We ran transition-state theory on HSE06-D3(BJ)//r²SCAN+rVV10 on the reaction C3H9Si* + H2 → C3H10Si + H* at a full inhibitor layer of (dimethylamino)trimethylsilane (bound by SiMe3(NMe2) + H* → SiC3H9* + C2H7N; 3.4 per nm²) on amorphous TiO2 with 4.1 OH/nm² (1.46 nm² supercell, gas pressure 10 Pa) (remark: r2SCAN+rVV10 missed its lab check on layers' densities and losses; one patch of a glass that a learned potential made; with estimated vibrations) and found that its log10 of the net rate per site in s⁻¹, ignoring competing reactions (150 °C) is -24.3, its log10 of the net rate per site in s⁻¹, ignoring competing reactions (250 °C) is -19.2, its log10 of the net rate per site in s⁻¹, ignoring competing reactions (350 °C) is -15.7 and its log10 of the net rate per site in s⁻¹, ignoring competing reactions (450 °C) is -13.2. When the reaction Ru(tmm)(CO)3 → C7H5O3Ru* + H* (by C-H scission; Ru(tmm)(CO)3 = tricarbonyl(trimethylenemethane)ruthenium) at a full inhibitor layer of ethanethiol (bound by EtSH → C2H5S* + ½ H2; 6.3 per nm²) on bare (0001) face of ruthenium (1.57 nm² supercell, gas pressure 10 Pa) is calculated with transition-state theory on rev-vdW-DF2//r²SCAN+rVV10 (remark: not checked against measurements; a higher saddle may lie on the way; assumes that the H is carried off; the inhibitors move aside, over an unknown barrier; with estimated vibrations), the log10 of the net rate per site in s⁻¹, ignoring competing reactions (150 °C) is -34.1, the log10 of the net rate per site in s⁻¹, ignoring competing reactions (250 °C) is -27.9 and the log10 of the net rate per site in s⁻¹, ignoring competing reactions (350 °C) is -23.6. When the reaction [C5H4N]* + Ru(dmbd)(CO)3 → [C5H4N]Ru(dmbd)(CO)2* + CO (Ru(dmbd)(CO)3 = tricarbonyl(2,3-dimethylbutadiene)ruthenium) at a full inhibitor layer of pyridine (bound by pyridine → C5H4N* + ½ H2; 4.7 per nm²) on bare (111) face of copper (1.48 nm² supercell, gas pressure 10 Pa) is calculated with transition-state theory on optB88-vdW//r²SCAN+rVV10 (remark: not checked against measurements; from a constrained structure, not a true saddle; the final products' energy is unknown; with estimated vibrations), the log10 of the net rate per site in s⁻¹, ignoring competing reactions (150 °C) is -27.9, the log10 of the net rate per site in s⁻¹, ignoring competing reactions (250 °C) is -23.2 and the log10 of the net rate per site in s⁻¹, ignoring competing reactions (350 °C) is -20.0. When the reaction O-H* + Ru(cymene)(chd) → O-Ru(chd)(cymene·H)* (Ru(cymene)(chd) = (1,3-cyclohexadiene)(p-cymene)ruthenium) on amorphous HfO2 with 6.7 OH/nm² (1.19 nm² supercell, gas pressure 10 Pa) is calculated with transition-state theory on rev-vdW-DF2//r²SCAN+rVV10 (remark: this method missed its lab check on sticking probabilities; a lower path may exist; one patch of a glass that a learned potential made; the product can fall back, so it assumes a further step that takes 1 s; with estimated vibrations), the log10 of the net rate per site in s⁻¹, ignoring competing reactions (150 °C) is -16.8, the log10 of the net rate per site in s⁻¹, ignoring competing reactions (250 °C) is -16.7, the log10 of the net rate per site in s⁻¹, ignoring competing reactions (350 °C) is -16.6 and the log10 of the net rate per site in s⁻¹, ignoring competing reactions (450 °C) is -16.5. We ran transition-state theory on rev-vdW-DF2//r²SCAN+rVV10 on the reaction Si-H* + MoOCl4 → Si-(MoOCl4·H)* on α-cristobalite SiO2(101) with a surface Si-H density of 4.9 nm⁻² (1.63 nm² supercell, gas pressure 10 Pa) (remark: this method missed its lab check on sticking probabilities; the product can fall back, so it assumes a further step that takes 1 s; with estimated vibrations) and found that its log10 of the net rate per site in s⁻¹, ignoring competing reactions (150 °C) is -11.8, its log10 of the net rate per site in s⁻¹, ignoring competing reactions (250 °C) is -10.7, its log10 of the net rate per site in s⁻¹, ignoring competing reactions (350 °C) is -11.1 and its log10 of the net rate per site in s⁻¹, ignoring competing reactions (450 °C) is -11.5. When the reaction Mo(NtBu)2(NMe2)2 → Mo(NtBu)2(NMe2)* + NMe2* (Mo(NtBu)2(NMe2)2 = bis(tert-butylimido)bis(dimethylamido)molybdenum) at a full inhibitor layer of acetylacetone (enol) (bound by Hacac → C5H7O2* + ½ H2; 3.4 per nm²) on pristine (100) surface of TiN (1.78 nm² supercell, gas pressure 10 Pa) is calculated with transition-state theory on r²SCAN+rVV10 (remark: not checked against measurements; from a constrained structure, not a true saddle; its electronic state is in doubt; the final products' energy is unknown; with estimated vibrations), the log10 of the net rate per site in s⁻¹, ignoring competing reactions (150 °C) is -46.4, the log10 of the net rate per site in s⁻¹, ignoring competing reactions (250 °C) is -38.9 and the log10 of the net rate per site in s⁻¹, ignoring competing reactions (350 °C) is -33.8. When the reaction MoCl5 → MoCl4* + Cl* at a full inhibitor layer of bis(dimethylamino)dimethylsilane (bound by SiMe2(NMe2)2 → SiC6H17N2* + ½ H2; 2.0 per nm²) on bare (110) face of molybdenum (1.54 nm² supercell, gas pressure 10 Pa) is calculated with transition-state theory on r²SCAN+rVV10 (remark: not checked against measurements; from a constrained structure, not a true saddle; other bonds change too; the adsorbed precursor is ionized, so this holds only at about one per cell; the inhibitors move aside, over an unknown barrier; with estimated vibrations), the log10 of the net rate per site in s⁻¹, ignoring competing reactions (250 °C) is 4.1, the log10 of the net rate per site in s⁻¹, ignoring competing reactions (400 °C) is 4.1 and the log10 of the net rate per site in s⁻¹, ignoring competing reactions (550 °C) is 4.0. When the reaction Mo(CO)5* + H2 → Mo(CO)4(H2)* + CO on amorphous MoO3 with 4.1 OH per nm² (a model of molybdenum's native oxide), carrying the product of Mo(CO)6 → Mo(CO)5* + CO (1.46 nm² supercell, gas pressure 10 Pa) is calculated with transition-state theory on rev-vdW-DF2//r²SCAN+rVV10 (remark: not checked against measurements; from a constrained structure, not a true saddle; its electronic state is in doubt; one patch of a glass that a learned potential made; the precursor's own reaction is doubtful; with estimated vibrations), the log10 of the net rate per site in s⁻¹, ignoring competing reactions (150 °C) is -12.9, the log10 of the net rate per site in s⁻¹, ignoring competing reactions (250 °C) is -9.7, the log10 of the net rate per site in s⁻¹, ignoring competing reactions (350 °C) is -7.5 and the log10 of the net rate per site in s⁻¹, ignoring competing reactions (450 °C) is -5.9. We ran transition-state theory on rev-vdW-DF2//r²SCAN+rVV10 on the reaction [C6H6N]* + MoOCl4 → Cl* + [C6H6N]MoOCl3 at a full inhibitor layer of aniline (bound by aniline + OH* → C6H6N* + H2O; 4.5 per nm²), less one molecule per cell, on amorphous Al2O3 with 7.2 OH per nm² (1.11 nm² cell, gas at 10 Pa) (remark: not checked against measurements; from a constrained structure, not a true saddle; one patch of a glass that a learned potential made; the slab has a lower form; with estimated vibrations) and found that its log10 of the net rate per site in s⁻¹, ignoring competing reactions (250 °C) is 0.0, its log10 of the net rate per site in s⁻¹, ignoring competing reactions (400 °C) is -0.1 and its log10 of the net rate per site in s⁻¹, ignoring competing reactions (550 °C) is -0.2. When the reaction HexSH → C6H13S* + H* (by S-H scission, opening one of the surface's Si-N bonds; HexSH = hexanethiol) on a-Si3N4 with 4.3 NH2/nm² and 4.3 NH/nm² (1.16 nm² supercell, gas pressure 10 Pa) is calculated with transition-state theory on rev-vdW-DF2//r²SCAN+rVV10 (remark: this method missed its lab check on sticking probabilities; its edge-sharing tetrahedra may be unusually reactive; one patch of a glass that a learned potential made; the product can fall back, so it assumes a further step that takes 1 s; the slab has a lower form; with estimated vibrations), the log10 of the net rate per site in s⁻¹, ignoring competing reactions (150 °C) is -6.8, the log10 of the net rate per site in s⁻¹, ignoring competing reactions (250 °C) is -8.5, the log10 of the net rate per site in s⁻¹, ignoring competing reactions (350 °C) is -9.6 and the log10 of the net rate per site in s⁻¹, ignoring competing reactions (450 °C) is -10.4. We ran transition-state theory on HSE06-D3(BJ)//r²SCAN+rVV10 on the reaction O-H* + Ru(dmbd)(CO)3 → O-Ru(CO)3(dmbd·H)* (Ru(dmbd)(CO)3 = tricarbonyl(2,3-dimethylbutadiene)ruthenium) on amorphous Ta2O5 with 4.7 OH/nm² (1.27 nm² supercell, gas pressure 10 Pa) (remark: r2SCAN+rVV10 missed its lab check on sticking probabilities; a lower path may exist; one patch of a glass that a learned potential made; the product can fall back, so it assumes a further step that takes 1 s; the slab has a lower form) and found that its log10 of the net rate per site in s⁻¹, ignoring competing reactions (150 °C) is -2.6, its log10 of the net rate per site in s⁻¹, ignoring competing reactions (250 °C) is -4.4, its log10 of the net rate per site in s⁻¹, ignoring competing reactions (350 °C) is -6.2 and its log10 of the net rate per site in s⁻¹, ignoring competing reactions (450 °C) is -7.4. When the reaction [C6H6N]* + MoCl5 → Cl* + [C6H6N]MoCl4 at a full inhibitor layer of aniline (bound by aniline → C6H6N* + H*; 4.5 per nm²) on pristine C54-TiSi2(001) (1.57 nm² supercell, gas pressure 10 Pa) is calculated with transition-state theory on r²SCAN+rVV10 (remark: not checked against measurements; from a constrained structure, not a true saddle; the adsorbed precursor is ionized, so this holds only at about one per cell; the slab has a lower form; with estimated vibrations), the log10 of the net rate per site in s⁻¹, ignoring competing reactions (250 °C) is -9.2, the log10 of the net rate per site in s⁻¹, ignoring competing reactions (400 °C) is -7.2 and the log10 of the net rate per site in s⁻¹, ignoring competing reactions (550 °C) is -6.0.